DFT results

Compound  System  Theory  Remark  Hf 4f7/2 BE shift from the substrate signal [eV]  Initial-state contribution to the substrate-referenced hafnium 4f7/2 binding-energy shift [eV]  Final-state contribution to the Hf 4f7/2 core-level shift relative to the substrate peak [eV]
hydroxylated monoclinic HfO2(-111), with 2.3 terminal OH and 2.3 bridging OH per nm²  Hf atom (in C8H21HfN2O; bonded to 2 N and O, and to 2 O of the surface) of the adsorbed product of the step O-Hf(NEt2)3* + H2O → O-Hf(NEt2)2(OH)* + HNEt2 (earlier: Hf(NEt2)4 binds at O-H and loses NEt2 as HNEt2), coverage 0.76 per nm²  r2SCAN ΔSCF on r2SCAN+rVV10 geometries  its lab check passed, but had no case like this; the product may have lower forms; less sure for a transition metal in a compound  -0.44  -0.54  0.10